Simulation summary

As on N's site in wurtzite AlN (P63mc) (charge +2, spin 1, about Cs symmetry, nucleus: N with 4 Al at 1.84 to 1.90 Å, 3.28 Å from the atom with the most spin, mean of 2 alike) was studied in r2SCAN on HSE06 geometries, where its e²Qq/h (¹⁴N) equals -0.23 MHz and its Voronoi spin population of the atom equals 0.056 electrons.
The reaction C5HF6O2* + H2 → Hhfac + H* at a full inhibitor layer of hexafluoroacetylacetone (enol) (bound by Hhfac → C5HO2F6* + ½ H2; 2.5 per nm²) on bare Ru(0001) (1.57 nm² cell) was studied in rev-vdW-DF2//r2SCAN+rVV10 (remark: r2SCAN+rVV10 missed its lab check on layers' densities and losses; the adsorbed molecule has a nearly broken bond), where its activation barrier from the adsorbed state equals 0.47 eV.
the (100) surface of fcc rhodium covered by an ordered hydrogen overlayer of one atom per primitive surface cell (minimal surface repeat unit) was studied in r²SCAN (remark: the layer's order was imposed), where its mean Rh-H bond length between added atoms and substrate equals 1.75 angstrom.
Within r2SCAN-D4/SMD//B3LYP-D4, the aqueous-phase reaction GeH(GeH₃)(SiH₃)-GeH₃ + H2O (Ge–Ge cleavage, SiGe cluster model) (microsolvated by 3 additional waters, in pure water, direct adduct-free channel) (remark: this method missed its lab check; a lower path may exist; ωB97M-V's barriers for Ge and SiGe are far above those from measured etch rates) is found to have a Gibbs energy of activation at 25 °C taken as the largest increase from the reactants or any preceding minimum of 179.2 kJ/mol and a log10 of the Eyring rate constant per bond (s⁻¹) in pure water at 25 °C of -18.6.